Calculated properties

- TiAl2 [Cmmm], -2.4% uniaxial strain along [100]: PET-OMat-S (machine-learned potential) (remark: without LO-TO splitting) top zone-centre optical mode 353 cm-1
- tetragonal Ruddlesden-Popper Sr3Hf2O7 [I4/mmm]: HSE06 hybrid DFT calculated smallest direct gap 5.469 eV
- cubic perovskite LaFeO3, under 7.5 GPa pressure: DFT (PBE) (remark: doubtful) magnetic moment 0.5 Bohr magnetons per atom [lab value: LaFeO3 (orthorhombic perovskite, Pnma) at ambient pressure: saturation moment per atom 0.0088 μB (single crystal, in a saturating field, weak ferromagnetic moment of canted antiferromagnet)]
- HfZr2S6 [Immm]: MACE-MPA-0 (machine-learned potential) lowest ω_opt(Γ) (< 0 if imaginary) 10.80 cm-1